Simulation summary

| Crystal | System | Functional | Remark | Result |
|---|---|---|---|---|
| am-InGaZnO4 | Zn atom (bonded to 4 O; 2.91 Å from the defect) at an O vacancy holding one H (charge -1; as H on metal; the missing O was bonded to 1 Ga and 2 Zn; nearest metals Zn at 1.9 Å, Ga at 2.0 Å, Zn at 2.1 Å, Ga at 2.6 Å and Zn at 2.9 Å) | r2SCAN | such values missed their lab check; a learned potential made the glass; metals trap two of the electrons, and in HSE06 such forms are almost never as stable as charge +1; includes a lasting rearrangement of the glass | ⁶⁷Zn quadrupolar coupling constant C_Q -9.0 MHz; asymmetry parameter η of the electric field gradient tensor 0.52 |
| amorphous InGaZnO_x (In/Ga/Zn molar ratio 4/2/3) | Zn atom (bonded to 4 O; 3.05 Å from the defect) at interstitial H (charge -1; as H on metal; nearest metals Zn at 1.7 Å, In at 2.0 Å, Ga at 2.5 Å, Zn at 3.0 Å and In at 3.1 Å) | r2SCAN | such values missed their lab check; a learned potential made the glass; usually not the lowest form at this charge; includes a lasting rearrangement of the glass | ⁶⁷Zn quadrupolar coupling constant C_Q -21.2 MHz; asymmetry parameter η of the electric field gradient tensor 0.31 |
| amorphous In-Zn-O with In:Zn = 1:3 | Zn atom (bonded to 4 O; 3.74 Å from the defect) at interstitial H (charge -1; as a hydroxyl; nearest metals Zn at 2.3 Å, Zn at 2.5 Å, Zn at 2.6 Å, In at 2.7 Å and Zn at 3.0 Å) | HSE06 on r²SCAN geometries | such values missed their lab check; a learned potential made the glass; it may ionize in a larger cell; metals trap two of the electrons, and in HSE06 such forms are almost never as stable as charge +1 | ⁶⁷Zn quadrupolar coupling constant C_Q -19.4 MHz |
| amorphous In-Zn oxide (In:Zn = 2:1) | Zn atom (neighbours O at 1.90, 1.97, 1.99 and 2.02 Å; nearest metal Zn at 2.78 Å; 2.25 Å from the defect) at an O vacancy (charge +2; the missing O was bonded to 3 In and 1 Zn; nearest metals In at 2.1 Å, In at 2.2 Å, Zn at 2.3 Å, In at 2.7 Å and Zn at 3.2 Å) | HSE06 on r²SCAN geometries | such values missed their lab check; a learned potential made the glass; includes a lasting rearrangement of the glass | ⁶⁷Zn quadrupolar coupling constant C_Q -14.1 MHz; asymmetry parameter η of the electric field gradient tensor 0.81 |
| amorphous InGaZnO_x (In/Ga/Zn molar ratio 3/1/2) | Zn atom (bonded to 4 O; 3.42 Å from the defect) at an O vacancy (charge +2; the missing O was bonded to 2 In and 1 Ga; nearest metals In at 2.2 Å, In at 2.5 Å, Ga at 3.0 Å, Ga at 3.1 Å and In at 3.3 Å) | r2SCAN | such values missed their lab check; a learned potential made the glass; includes a lasting rearrangement of the glass | ⁶⁷Zn quadrupolar coupling constant C_Q 26.4 MHz; asymmetry parameter η of the electric field gradient tensor 0.85 |
| amorphous In-Ga-Zn oxide (In:Ga:Zn = 1:1:4) | Zn atom (bonded to 3 O; to 4 O without the defect; 1.82 Å from the defect) at an O vacancy (charge 0; the missing O was bonded to 4 Zn; nearest metals Zn at 1.7 Å, Zn at 1.8 Å, Zn at 2.0 Å, Zn at 2.1 Å and Zn at 2.8 Å) | r2SCAN | such values missed their lab check; a learned potential made the glass | ⁶⁷Zn quadrupolar coupling constant C_Q 18.0 MHz; asymmetry parameter η of the electric field gradient tensor 0.43 |